Calculations on rhodium diffusion via vacancies in trigonal ditantalum nitride (Ta<sub>2</sub>N) (space group P-31m) (substituting for Ta, as a complex with a vacant Ta site) with RPBE on r2SCAN geometries (remark: not checked against measurements) yield a solute–vacancy binding energy (positive = attractive) of 0.37 eV.
Calculations on an N vacancy with added OH near the interface of Si3N4 on the polar faces of GaN (1.4 Å into the GaN from interface 1, the Ga face, (0001), of GaN against Si3N4) with HSE06 (remark: one site in one model; the passivant doesn't stay bonded at the defect) yield a net spin moment of the cell at charge +1 of 1 μ_B and a maximum Hirshfeld spin moment on a single atom (Ga), charge state +1 of 0.30 μ_B.